Crystal; System; Functional; Remark; Log10 of the desorption rate constant in s⁻¹ (200 °C); Log10 of the desorption rate constant in s⁻¹ (300 °C); Log10 of the desorption rate constant in s⁻¹ (400 °C)
RuH2(PF3)4 adsorbed on RuAl(110) exposing both Al and Ru atoms; -; detailed balance with unit sticking on optB88-vdW//rev-vdW-DF2; "the same calculation in rev-vdW-DF2 missed its lab check on binding energies; a pose with a barely broken bond is lower; some starts fell apart, so it may be short-lived"; 4.3; 6.7; 8.3
CH3C(CH2)CH3 adsorbate on Ni2Al3(10-11), Al-terminated; -; detailed balance with unit sticking on r²SCAN+rVV10//rev-vdW-DF2; the same calculation in rev-vdW-DF2 missed its lab check on binding energies; 1.3; 4.1; 6.1
Mo(CH2CHCH2)Cp(CO)2 adsorbed on Mo(111); -; detailed balance with unit sticking on rev-vdW-DF2; "this method missed its lab check on binding energies; some starts fell apart, so it may be short-lived"; -32.7; -23.3; -16.8
AlI on the Al/Cu-terminated η2-CuAl(001) surface, with a the longest and b the shortest cell axis; -; detailed balance with unit sticking on RPBE//rev-vdW-DF2; the same calculation in rev-vdW-DF2 missed its lab check on binding energies; 0.0; 2.8; 4.7
adsorbed AlH2(acac) on NiAl(100) with Al termination; acac: acetylacetonate; detailed balance with unit sticking on rev-vdW-DF2; "this method missed its lab check on binding energies; a bond is so stretched that an adsorbate may be little more than its pieces"; -19.0; -12.2; -7.5
ZrCl4 adsorbed on Al-terminated D023-ZrAl3(110); -; detailed balance with unit sticking on optB88-vdW//rev-vdW-DF2; the same calculation in rev-vdW-DF2 missed its lab check on binding energies; -7.7; -3.3; -0.3
CO2 adsorbed on Si/Ti-terminated Ti5Si3(0001); -; detailed balance with unit sticking on rev-vdW-DF2; "this method missed its lab check on binding energies; the program warned about an electronic state"; -7.4; -3.3; -0.4
adsorbed C6H6 on Rh(100); -; detailed balance with unit sticking on rev-vdW-DF2; this method missed its lab check on binding energies; -13.9; -8.6; -4.8